Calculated properties

At the DFT (r2SCAN) level, the (100) face of ZrNi2Al5 intermetallic (I4/mmm, no. 139) (slab thickness = 10.0 Å) shows a γ_surf of 1.91 J m-2.
At the MACE-MPA-0 (machine-learned potential) level, a neutral barium monovacancy (VBa) in barium scandium titanium oxide Ba2ScTiO6 (Fm-3m, no. 225) (30-atom cell, μi = μi(pure element)) shows a formation enthalpy of 8.40 eV.
At the MACE-MPA-0 (machine-learned potential) level, a neutral ruthenium monovacancy (VRu) in Hf3Ru2Ir intermetallic (P4/mmm, no. 123) (24-atom cell, μi = μi(pure element)) shows a formation enthalpy of 2.48 eV.
At the GFN1-xTB (tight binding) level, the lithium copper chloride LiCu3Cl4 (I-42m, no. 121) shows a conduction-band effective mass of 0.82 mₑ.
According to PBEsol+SOC, substitutional manganese on the iron site (MnFe) (4-fold site) in copper iron nickel oxide CuFe4NiO8 (C2/m, no. 12) (doped with 25% manganese) (remark: doubtful: the moment doesn't fit the electron count, so bands are partly filled on this k-mesh) has a net spin magnetisation per cell of 12.43 μB, a highest spin magnetic moment among all atomic sites of 3.724 μB and a maximum magnitude of the site-projected orbital moment of 0.139 μB.
At the DFT (PBEsol) level, a neutral titanium monovacancy (v_Ti) (next to 2 Ge, 8 Si and 4 Ti) in Ti3VGeSi7 (P2, no. 3) (simulation box of 36 atoms) shows an electronic DOS in a window of about ±0.4 eV centered on the Fermi energy of 0.416 states/eV per atom.
According to DFT (PBEsol), the (110) face of nickel antimonide Ni8Sb (I4/mmm, no. 139) (slab thickness = 10.6 Å) has a magnetization M of 0.25 μB per atom.
At the DD-RSH-CAM level, a neutral Cd-on-S antisite (next to 1 Be) in BeCd3S2Te2 (R3m) (32-atom cell) shows a calculated largest eigenvalue gap in the neighborhood of the Fermi level of 0.388 eV.